Simulation summary

The initial uptake of bis(ethylcyclopentadienyl)ruthenium after the inhibitor butanal (100 Pa; a full layer wherever it stays) on bare Ru(0001) versus amorphous TiO2 with 4.1 OH per nm² (precursor at 10 Pa) was studied in transition-state theory on optB88-vdW//r2SCAN+rVV10 (no better than guessing on published processes) (remark: r2SCAN+rVV10 missed its lab check on sticking probabilities; first steps on ideal surfaces, not a film's selectivity; one patch of a glass that a learned potential made; this approach missed its lab check on selectivity; uptake on Ru(0001) is rough; uptake on TiO2 is rough), where its log10 of the relative uptake rate on Ru(0001) versus TiO2 at 250 °C equals -0.6 and its log10 of the relative uptake rate on Ru(0001) versus TiO2 at 350 °C equals -1.2.